DFT results

With DFT (r2SCAN), we obtain for an H that isn't a hydroxyl's at interstitial H (charge 0; with a neutral H atom or a hole on O) in amorphous In-Ga-Zn oxide (In:Ga:Zn = 2:1:3) (remark: a learned potential made the glass; such forms are almost never the stable ones; most sites ionize in HSE06) an A_iso(¹H) (avg. of 4 sites) of 617 MHz, a minimum isotropic ¹H HFCC across 4 sites of 413 MHz, an isotropic ¹H HFCC (max. of 4 sites) of 929 MHz and a site-to-site variation in the isotropic ¹H hyperfine coupling (1σ, 4 sites) of 243 MHz.

With LAK + Boltzmann transport with a constant mean free path, we obtain for rock-salt scandium monoarsenide (r2SCAN-optimized geometry) (remark: not checked against measurements) a transverse orbital magnetoresistance Δρ/ρ at Bλ = 100 T nm (averaged over three axes) of 1.4 %, a transverse orbital magnetoresistance Δρ/ρ at Bλ = 1000 T nm (averaged over three axes) of 79 %, an orbital contribution to the longitudinal magnetoresistance at Bλ = 100 T nm, averaged over x, y and z of 0.090 % and an orbital contribution to the longitudinal magnetoresistance at Bλ = 1000 T nm, averaged over x, y and z of 1.4 %.